Simulation summary

At the HSE06 ΔSCF on r2SCAN+rVV10 geometries level, a C atom (in C5H7O2; bonded to O and 3 C; one of 2 alike) of reacted acetylacetone (enol) (split into C5H7O2 (on C and Si) and H (on C)) on bare 4H-SiC(11-20) (at a coverage of 0.93/nm²) (remark: other products may be lower) shows a C 1s BE (vs. E_vac of the adsorbate-free surface, one-point calibration to experiment) of 291.17 eV and a XPS chemical shift of C 1s from the substrate component of 3.27 eV.
According to HSE06 ΔSCF on r2SCAN+rVV10 geometries, a C atom (in C16H41HfN4; bonded to 2 H, N and C; one of 8 alike) of reacted Hf(NEt2)4 (turned into C16H41HfN4 (with H from the slab, on O)) on hydroxylated monoclinic ZrO2(-111), with 4.5 bridging OH per nm² (coverage 0.56 per nm²) (remark: its lab check passed, but had no case like this; other products may be lower) has a C 1s BE (vs. E_vac of the adsorbate-free surface, one-point calibration to experiment) of 290.32 eV.
According to PBEsol ΔSCF on r2SCAN+rVV10 geometries, a C atom (in a molecule with no bond to the surface; bonded to 3 H and C; one of 6 alike) of intact adsorbed Mo(NtBu)2(NMe2)2 on α-cristobalite SiO2(101) slab with single (Q3) silanols at a coverage of 4.9 nm⁻² (at a coverage of 0.61/nm²) (remark: its lab check passed, but had no case like this) has a C 1s BE (vs. E_vac of the adsorbate-free surface, one-point calibration to experiment) of 290.47 eV.
According to r2SCAN ΔSCF on r2SCAN+rVV10 geometries, a C atom (bonded to 2 F and C; one of 2 alike) of intact adsorbed hexafluorobutadiene on surface-fluorinated (-111)-oriented monoclinic HfO2 (fluorine areal density 18.3 nm⁻²) (at a coverage of 0.76/nm²) (remark: its lab check passed, but had no case like this; the surface is metastable, as it has a lower form) has a C 1s BE (vs. E_vac of the adsorbate-free surface, one-point calibration to experiment) of 295.63 eV.
At the PBEsol ΔSCF on r2SCAN+rVV10 geometries level, a C atom (bonded to 3 H and Al; one of 2 alike) of intact adsorbed AlHMe2 on bare TiN(100) (coverage 0.86 per nm²) (remark: its lab check passed, but had no case like this; the hole is probably overscreened in this small cell) shows a C 1s core-level binding energy relative to EF (calibrated against one experimental peak) of 284.56 eV.
According to PBEsol ΔSCF on r2SCAN+rVV10 geometries, a C atom (in C6H16NSi; bonded to H, N and 2 C; one of 2 alike) of reacted SiH3(NiPr2) (split into C6H16FNSi (with F from the slab, with no bond to the surface) and H (on Si)) on dimerized Si(100) (2×1) with a monolayer of F, one on each dimer atom (at a coverage of 0.85/nm²) (remark: its lab check passed, but had no case like this; other products may be lower) has a C 1s BE (vs. E_vac of the adsorbate-free surface, one-point calibration to experiment) of 291.33 eV.
At the r2SCAN ΔSCF on r2SCAN+rVV10 geometries level, a C atom (bonded to 2 H and C, and to Ta of the surface; one of 2 alike) of intact adsorbed C2H4 on bare cubic TaN(100), distorted (coverage 0.65 per nm²) (remark: its lab check passed, but had no case like this; the thin slab distorts; the surface is metastable, as it has a lower form; the slab is probably too thin, so it may be 0.4 eV off) shows a C 1s core-level binding energy relative to EF (calibrated against one experimental peak) of 283.18 eV.
At the HSE06 ΔSCF on r2SCAN+rVV10 geometries level, a C atom (in a molecule with no bond to the surface; bonded to 3 H and C; one of 4 alike) of intact adsorbed SiH3(NiPr2) on amorphous Al2O3 with 7.2 OH per nm² (coverage 0.90 per nm²) (remark: its lab check passed, but had no case like this; one small patch, and a learned potential made the glass; the surface is metastable, as it has a lower form) shows a C 1s BE (vs. E_vac of the adsorbate-free surface, one-point calibration to experiment) of 290.11 eV.
At the PBEsol ΔSCF on r2SCAN+rVV10 geometries level, a C atom (in C4H11O3Si; bonded to 3 H and C; one of 2 alike) of the adsorbed product of the step O-Si(OEt)3* + H2O → O-Si(OH)(OEt)2* + EtOH (earlier: Si(OEt)4 binds at O-H and loses OEt as EtOH) on amorphous InGaZnO4 bearing 6.9 OH groups per square nanometer (at a coverage of 0.86/nm²) (remark: its lab check passed, but had no case like this; one small patch, and a learned potential made the glass; the surface is metastable, as it has a lower form; the product may have lower forms) shows a C 1s BE (vs. E_vac of the adsorbate-free surface, one-point calibration to experiment) of 289.08 eV.
According to PBEsol ΔSCF on r2SCAN+rVV10 geometries, a C atom (bonded to 3 H and C; one of 6 alike) of intact adsorbed 2,2,6,6-tetramethyl-3,5-heptanedione (enol) on (2×2)-O/Ru(0001) (0.25 ML, hcp hollow) (at a coverage of 0.57/nm²) (remark: its lab check passed, but had no case like this) has a C 1s core-level binding energy relative to EF (calibrated against one experimental peak) of 284.76 eV.
According to PBEsol ΔSCF on r2SCAN+rVV10 geometries, a C atom (in C2H6InO; bonded to 3 H and C) of the adsorbed product of the step O-InEt2* + H2O → O-InEt(OH)* + C2H6 (earlier: InEt3 binds at O-H and loses Et as C2H6) on hydroxylated wurtzite ZnO(0001), with 5.6 bridging OH per nm² (coverage 0.92 per nm²) (remark: its lab check passed, but had no case like this; the slab has an unscreened polarization field; the slab's own field lowers the top's lines by roughly 0.2 eV against the substrate's; the product may have lower forms) has a C 1s BE (vs. E_vac of the adsorbate-free surface, one-point calibration to experiment) of 288.74 eV.
At the RPBE ΔSCF on r2SCAN+rVV10 geometries level, a C atom (in CH2; bonded to 2 H, and to 3 Rh of the surface) of the adsorbed product of the step Me* → CH2* + H* (earlier: Me is adsorbed alone) on bare Rh(111) (coverage 1.01 per nm²) (remark: the product may have lower forms) shows a C 1s core-level binding energy relative to EF (calibrated against one experimental peak) of 283.72 eV.
At the PBEsol ΔSCF on r2SCAN+rVV10 geometries level, a C atom (bonded to H, C and N; 2.3 Å above the adsorbate-free surface's top heavy atom) of intact adsorbed imidazole on hydroxylated anatase TiO2(001), with 4.7 terminal OH per nm² (coverage 0.78 per nm²) (remark: the real surface's full reconstruction is left out) shows a C 1s BE (vs. E_vac of the adsorbate-free surface, one-point calibration to experiment) of 291.54 eV.
According to r2SCAN ΔSCF on r2SCAN+rVV10 geometries, a C atom (in C2H5; bonded to 3 H and C) of the adsorbed product of the step ZnEt2 → ZnEt* + Et* on bare InAs (110) substrate (at a coverage of 0.64/nm²) (remark: its lab check passed, but had no case like this; the product may have lower forms) has a C 1s BE (vs. E_vac of the adsorbate-free surface, one-point calibration to experiment) of 289.07 eV.
At the PBEsol ΔSCF on r2SCAN+rVV10 geometries level, a C atom (bonded to H, 2 C and Hf; one of 5 alike) of intact adsorbed HfCp(NMe2)3 on clean NiSi(010) surface (indexed in Pnma with b as the shortest axis) (at a coverage of 0.44/nm²) (remark: its lab check passed, but had no case like this; the thin slab distorts; the surface is metastable, as it has a lower form; a charge-transfer final state, so the main line may lie higher) shows a C 1s core-level binding energy relative to EF (calibrated against one experimental peak) of 285.29 eV.
At the PBEsol ΔSCF on r2SCAN+rVV10 geometries level, a C atom (in C12H29N3Ta; bonded to 2 H, N and C; one of 4 alike) of the adsorbed product of the step N-H* + Ta(NtBu)(NEt2)3 → N-Ta(NtBu)(NEt2)2* + HNEt2 on β-Si3N4(0001) slab terminated by 6.0 NH2 and 6.0 NH per square nanometer of surface (at a coverage of 0.67/nm²) (remark: its lab check passed, but had no case like this; the product may have lower forms) shows a C 1s BE (vs. E_vac of the adsorbate-free surface, one-point calibration to experiment) of 289.99 eV.
At the PBEsol ΔSCF on r2SCAN+rVV10 geometries level, a C atom (in C5H16NSi, which has no bond to the surface; bonded to 3 H and N; one of 2 alike) of reacted SiMe3(NMe2) (turned into C5H16NSi (with H from the slab, with no bond to the surface)) on GaAs(100)-(2×2), ending in As dimers with one H each (at a coverage of 0.78/nm²) (remark: its lab check passed, but had no case like this; other products may be lower) shows a C 1s BE (vs. E_vac of the adsorbate-free surface, one-point calibration to experiment) of 291.60 eV.
According to RPBE ΔSCF on r2SCAN+rVV10 geometries, a C atom (bonded to 3 H and C; one of 3 alike) of intact adsorbed tBuNH2 on bare (111)-oriented copper surface (at a coverage of 1.14/nm²) (remark: its lab check passed, but had no case like this; the hole is probably overscreened in this small cell) has a C 1s core-level binding energy relative to EF (calibrated against one experimental peak) of 284.94 eV.